Computed values

amorphous Al2O3 sandwiched between two Mo(110) electrodes, Al atom (bonded to 3 O at 1.79 to 1.91 Å and 2 Mo at 2.66 to 2.97 Å; 2.3 Å into the amorphous Al2O3 from the electrode's outer plane) in a stack by PBEsol ΔSCF on r²SCAN geometries (remark: atoms' shifts narrowly missed their lab check; one small model of the interface; the stack has a lower, rebuilt form; the oxide's binding energies are probably too high) → core-level Al 2p binding energy (from the Fermi level, calibrated to one measured line) 73.73 eV
Ru(0001)/a-SiO2/Ru(0001) stack with 1.1 extra O atoms per nm², added Al atom (bonded to 1 O at 1.88 Å and 8 Ru at 2.68 to 2.86 Å; in the electrode's outer plane) at Al on Ru's site (in the electrode's outer plane) in a stack by LAK ΔSCF on r²SCAN geometries (remark: atoms' shifts narrowly missed their lab check; one small model of the interface; the oxide's binding energies are probably too high) → core-level Al 2p binding energy (from the Fermi level, calibrated to one measured line) 72.98 eV
orthorhombic Hf0.5Zr0.5O2(100) on amorphous SiO2, added Al atom (bonded to 5 O at 1.72 to 1.95 Å; 0.2 Å into the amorphous SiO2 from the interface) at an O vacancy with 2 Al in place of Zr and Hf beside it (charge -2; 0.8 Å into the orthorhombic Hf0.5Zr0.5O2 from the interface) in a stack by r²SCAN ΔSCF on HSE06 geometries (remark: atoms' shifts narrowly missed their lab check; one small model of the interface; the alloy is an ordered stand-in; includes a wider rearrangement of the stack; atoms move off their sites) → core-level Al 2p binding energy (from the valence band maximum of orthorhombic Hf0.5Zr0.5O2, calibrated to one measured line) 71.89 eV
HfO2 (amorphous) contacted on both sides by Ti3AlC(001), Al atom (bonded to 1 H at 1.78 Å, 1 O at 1.97 Å and 4 Ti at 2.74 to 2.88 Å; bonded to the added H; in the electrode's outer plane) at interstitial H (0.9 Å outside the electrode's outer plane) in a stack by r²SCAN ΔSCF (remark: atoms' shifts narrowly missed their lab check; one small model of the interface; the stack's own moments are left out) → core-level Al 2p binding energy (from the Fermi level, calibrated to one measured line) 72.82 eV